| Crystal | Case | Method | Remark | Result |
|---|---|---|---|---|
| low-density amorphous structure of InGaZnO4 at 4.75 grams per cubic centimetre | In atom (bonded to 5 O and 1 H; to 5 O without the defect; 2.06 Å from the defect) at interstitial H (charge -1; as H on metal; nearest metals In at 1.9 Å, In at 2.1 Å, In at 2.8 Å, In at 2.8 Å and Zn at 2.9 Å) | HSE06 on r2SCAN geometries | such values missed their lab check, which had only other elements; a learned potential made the glass; the structure isn't a minimum in HSE06; usually not the lowest form at this charge | ¹¹⁵In quadrupole coupling C_Q (eQV_zz/h) 224 MHz |
| amorphous oxide with a metal composition of In:Ga:Zn = 3:1:2 | In atom (bonded to 6 O; 3.49 Å from the defect) at interstitial H (charge +1; as a hydroxyl; nearest metals Zn at 2.5 Å, In at 2.5 Å, Zn at 2.7 Å, In at 2.8 Å and Ga at 3.5 Å) | LAK on r2SCAN geometries | such values missed their lab check, which had only other elements; a learned potential made the glass; includes a lasting rearrangement of the glass; the sign means little, as η is near 1 | ¹¹⁵In quadrupole coupling C_Q (eQV_zz/h) -202 MHz |
| amorphous oxide with a metal composition of In:Ga:Zn = 1:3:2 | In atom (bonded to 4 O and 1 H; to 5 O without the defect; 1.99 Å from the defect) at an O vacancy holding one H (charge +1; as H on metal; the missing O was bonded to 2 In, 1 Ga and 1 Zn; nearest metals In at 2.1 Å, In at 2.2 Å, Ga at 2.2 Å, Zn at 2.6 Å and Zn at 3.6 Å) | r2SCAN | such values missed their lab check, which had only other elements; a learned potential made the glass | ¹¹⁵In quadrupole coupling C_Q (eQV_zz/h) -132 MHz; electric field gradient asymmetry parameter 0.63 |
| amorphous In2O3 | In atom (bonded to 5 O at 2.04 to 2.39 Å), defect-free, quenched sample 4 | r2SCAN with semicore states | such values missed their lab check, which had only other elements; a learned potential made the glass | ¹¹⁵In quadrupole coupling C_Q (eQV_zz/h) -335 MHz |
| amorphous In-Ga-Zn oxide (In:Ga:Zn = 4:2:3) | In atom (bonded to 5 O at 2.03 to 2.25 Å), defect-free, quenched sample 6 | LAK on r2SCAN geometries | such values missed their lab check, which had only other elements; a learned potential made the glass | ¹¹⁵In quadrupole coupling C_Q (eQV_zz/h) -216 MHz |
| amorphous oxide with a metal composition of In:Ga:Zn = 10:1:1 | In atom (bonded to 6 O at 2.09 to 2.26 Å), quenched sample no. 2, free of defects | r2SCAN with semicore states | such values missed their lab check, which had only other elements; a learned potential made the glass | ¹¹⁵In quadrupole coupling C_Q (eQV_zz/h) 202 MHz |
| amorphous oxide with a metal composition of In:Ga:Zn = 2:1:3 | In atom (bonded to 6 O; 3.85 Å from the defect) at an O vacancy holding two H (charge 0; as two H on metals; the missing O was bonded to 1 In, 1 Ga and 2 Zn; nearest metals Ga at 1.9 Å, Zn at 2.1 Å, Zn at 2.1 Å, In at 2.4 Å and Zn at 3.3 Å) | HSE06 on r2SCAN geometries | such values missed their lab check, which had only other elements; a learned potential made the glass | ¹¹⁵In quadrupole coupling C_Q (eQV_zz/h) -276 MHz |
| amorphous In-Ga oxide (In:Ga = 1:1) | In atom (bonded to 6 O; 2.66 Å from the defect) at interstitial H (charge +1; as a hydroxyl; nearest metals In at 2.7 Å, In at 2.7 Å, Ga at 2.8 Å, In at 2.8 Å and In at 2.9 Å) | HSE06 on r2SCAN geometries | such values missed their lab check, which had only other elements; a learned potential made the glass; includes a lasting rearrangement of the glass | ¹¹⁵In quadrupole coupling C_Q (eQV_zz/h) -234 MHz |
| amorphous In-Zn oxide (In:Zn = 1:1) | In atom (bonded to 5 O; to 6 O without the defect; 2.38 Å from the defect) at an O vacancy (charge +2; the missing O was bonded to 3 In and 1 Zn; nearest metals Zn at 2.1 Å, In at 2.4 Å, In at 2.6 Å, In at 2.7 Å and Zn at 2.8 Å) | LAK on r2SCAN geometries | such values missed their lab check, which had only other elements; a learned potential made the glass | ¹¹⁵In quadrupole coupling C_Q (eQV_zz/h) -123 MHz |
| amorphous oxide with a metal composition of In:Ga:Zn = 5:1:3 | In atom (bonded to 5 O; 3.14 Å from the defect) at an O vacancy holding two H (charge +2; as one H on metal and a hydroxyl; the missing O was bonded to 3 In and 1 Zn; nearest metals In at 2.1 Å, In at 2.1 Å, In at 2.6 Å, Zn at 2.7 Å and In at 3.6 Å) | LAK on r2SCAN geometries | such values missed their lab check, which had only other elements; a learned potential made the glass; includes a lasting rearrangement of the glass | ¹¹⁵In quadrupole coupling C_Q (eQV_zz/h) -202 MHz |
| amorphous oxide with a metal composition of In:Ga:Zn = 2:1:1 | In atom (bonded to 5 O; 2.65 Å from the defect) at an O vacancy holding one H (charge +1; as H on metal; the missing O was bonded to 3 In and 1 Zn; nearest metals Zn at 1.9 Å, In at 2.1 Å, In at 2.5 Å, In at 2.6 Å and Zn at 3.5 Å) | LAK on r2SCAN geometries | such values missed their lab check, which had only other elements; a learned potential made the glass | ¹¹⁵In quadrupole coupling C_Q (eQV_zz/h) 391 MHz |
| amorphous oxide with a metal composition of In:Ga:Zn = 2:1:2 | In atom (neighbours O at 2.09, 2.11, 2.12, 2.19 and 2.24 Å; nearest metal Ga at 3.25 Å; 2.36 Å from the defect) at an O vacancy (charge +2; the missing O was bonded to 2 In, 1 Ga and 1 Zn; nearest metals Zn at 2.0 Å, Ga at 2.4 Å, In at 2.4 Å, In at 2.4 Å and Zn at 3.2 Å) | LAK on r2SCAN geometries | such values missed their lab check, which had only other elements; a learned potential made the glass; includes a lasting rearrangement of the glass | ¹¹⁵In quadrupole coupling C_Q (eQV_zz/h) 226 MHz; electric field gradient asymmetry parameter 0.27 |
| amorphous In-Ga-O with In:Ga = 3:1 | In atom (bonded to 6 O at 2.04 to 2.42 Å), quenched sample no. 3, free of defects | r2SCAN | such values missed their lab check, which had only other elements; a learned potential made the glass | ¹¹⁵In quadrupole coupling C_Q (eQV_zz/h) -280 MHz; electric field gradient asymmetry parameter 0.24 |
| amorphous oxide with a metal composition of In:Ga:Zn = 4:1:1 | In atom (bonded to 5 O at 2.08 to 2.25 Å), quenched sample no. 1, free of defects | LAK on r2SCAN geometries | such values missed their lab check, which had only other elements; a learned potential made the glass; the sign means little, as η is near 1 | ¹¹⁵In quadrupole coupling C_Q (eQV_zz/h) -86 MHz |
| amorphous In-Ga-O with In:Ga = 1:2 | In atom (with a share of the trapped electrons; neighbours O at 2.07, 2.13, 2.18 and 2.37 Å; nearest metal In at 2.88 Å; 2.19 Å from the defect) at an O vacancy holding one H (charge -1; as H on metal; the missing O was bonded to 4 In; nearest metals In at 2.0 Å, In at 2.1 Å, In at 2.2 Å, In at 2.8 Å and Ga at 3.3 Å) | r2SCAN | such values missed their lab check, which had only other elements; a learned potential made the glass; metals trap two of the electrons, and in HSE06 such forms are almost never as stable as charge +1; the sign means little, as η is near 1 | ¹¹⁵In quadrupole coupling C_Q (eQV_zz/h) -251 MHz; electric field gradient asymmetry parameter 0.95 |